DFT results

HSE06 on r2SCAN+rVV10 geometries gives Hf₀.₅Zr₀.₅O₂:Sn (Pca2₁, Sn on 18.8% of cation sites) (stress-free, one quasi-random Hf13Zr13Sn6O64 cell) (remark: not checked against measurements) a calculated electronic band gap (counting any defect levels) of 5.16 eV.
PBEsol on HSE06 geometries gives the mean line of the regular O atoms inside the amorphous SiO2 in a stack of N-incorporated SiO₂ on the polar surfaces of 4H-SiC (remark: one small model of the interface) a standard deviation of per-atom O 1s shifts in the initial-state approximation of 0.13 eV.
DD-r2SCAN + one-dimensional multiphonon theory with HSE06 coupling gives substitutional Pd on the Hf site in monoclinic HfO₂ (space group P2₁/c) (net spin 2 μB at charge +2 and 1 μB at charge +1) (remark: the host also self-traps holes; such values missed their lab check badly, and real capture can be far faster) a direct non-radiative multiphonon capture cross-section for holes at 300 K, defect initially in charge state +1 of 1.1e-17 cm².
LAK on r2SCAN geometries predicts that P-4m2 Si₃Ge doped with 1.5×10²¹ cm⁻³ C (12.5% of the Ge sites) (ordered alloy, periodic array of neutral dopants, at the undoped r2SCAN lattice, no spin-orbit coupling) (remark: not checked against measurements) has an energy of the conduction valley at 0.33 of the way from Γ to Z relative to the band edge (undoped host) of 0.156 eV and a change on doping in the energy of the conduction valley at 0.33 of the way from Γ to Z relative to the band edge of 0.012 eV.